With r2SCAN ΔSCF on HSE06 geometries, we obtain for a Si atom (bonded to 2 O at 1.62 to 1.64 Å and 2 Si at 2.33 Å; 0.7 Å into the Si from the interface) in a stack of nitrided SiO2 on Si(001) (remark: atoms' shifts narrowly missed their lab check; one small model of the interface; the frozen core made Si's shifts 12% too large in test molecules) a Si 2p core-level shift with respect to the mean binding energy in the silicon interior of 1.77 eV.